Simulation summary

[HSE06 (relaxed in HSE06)] a-In-Zn-O (In:Zn = 1:3) containing an O_i defect, at a site where it rests at charge 0 as a peroxide ion, with O bonded to Zn at 2.01 Å, Zn at 2.09 Å, In at 2.21 Å, and O bonded to Zn at 1.97 Å, In at 2.15 Å (remark: a learned potential made the glass; not checked against measurements, and a related check on crystals missed; one site in one model): effective correlation energy U = -0.87 eV
[G0W0@ωB97X-D3(BJ)//ωB97X-D3(BJ)] gaseous GaMeI, name: iodo(methyl)gallium (remark: not checked against measurements): binding energy of occupied level 7 (counted from the highest, with levels of like energy grouped) = 14.3 eV, binding energy of occupied level 8 (counted from the highest, with levels of like energy grouped) = 14.5 eV, binding energy of occupied level 9 (counted from the highest, with levels of like energy grouped) = 20.7 eV, binding energy of occupied level 10 (counted from the highest, with levels of like energy grouped) = 22.4 eV, binding energy of occupied level 11 (counted from the highest, with levels of like energy grouped) = 26.6 eV
[r2SCAN] m-HfO2(001), bare and reconstructed, then with O replaced by 2 Br at 2.8 per nm², recoil ejection of Br from the surface, momentum imparted along the outward normal to the topmost atom, Br, held to the surface by 1 Br-Hf bond, 1.06 nm² surface cell at 0 K: length of its Br-Hf bond to the surface (before the kick) = 2.51 Å, Bader charge of the kicked Br (before the kick) = -0.60 e, mean Bader charge of the Hf bonded to it (before the kick) = 2.44 e
[r²SCAN with a full core hole] amorphous Ga-Zn oxide (Ga:Zn = 5:1), O atom (neighbours Ga at 1.80 Å (which has 4 O), Ga at 1.87 Å (5 O), Ga at 2.12 Å (6 O)), defect-free, quenched sample 7, 1 eV broadening, energy scale calibrated to ZnO's measured peak (remark: not checked against measurements; a learned potential made the glass): peak cross-section of the O K-edge absorption (1st of 3 peaks) = 1.40 Mb, peak cross-section of the O K-edge absorption (2nd of 3 peaks) = 0.74 Mb, peak cross-section of the O K-edge absorption (3rd of 3 peaks) = 0.45 Mb
[PBEsol] adsorbed Nb cluster of size n = 6 on Ti(0001), no reaction with the surface (remark: the same calculation in r2SCAN+rVV10 missed its lab check; the program warned about an electronic state; the slab's magnetism may be an artefact): energy of the heaped or upright form less the flat-lying form = -0.13 eV
[harmonic transition-state theory on rev-vdW-DF2] CCHCHCHCHC* → CCHCHCHCC* + H* on Ir(100) (remark: this method missed its lab check on barriers): log10 of the forward rate constant in s⁻¹ (200 °C) = 8.8, log10 of the forward rate constant in s⁻¹ (300 °C) = 9.6, log10 of the forward rate constant in s⁻¹ (400 °C) = 10.1, log10 of the backward rate constant in s⁻¹ (300 °C, per site at unit coverages) = 5.6
[r²SCAN+rVV10] F2 on bare h-La2O3(0001), coverage 0.83 per nm², reacted: split into 2 × F (on La), 1 F-F bond opened (remark: not checked against measurements): reactive adsorption energy from the gas (negative if exothermic) = -5.52 eV
[PBEsol ΔSCF on r²SCAN geometries] 4H-silicon carbide, substitutional F on the C site paired with substitutional As on the Si site, 4H polytype, charge 0, on the Si site with 4 C at 1.89 to 1.90 Å and the C site with 4 Si at 1.89 Å, atom: As with 3 C at 1.97 to 2.00 Å and 1 F at 2.56 Å, part of the defect (remark: such values missed their lab check): core-level As 3d binding-energy shift (relative to As on Si's site at charge +1) = -1.84 eV